Calculated properties

Calculations on the (010) surface of BaVSn2F8 (P-1) (11.0 Å film) with r²SCAN yield a conduction band minimum below the vacuum level of 2.24 eV. Calculations on a (110)-oriented wurtzite-derived Mg<sub>2</sub>SbN<sub>3</sub> surface (10.2 Å slab) with PBEsol yield a conduction band minimum below the vacuum level of 4.35 eV.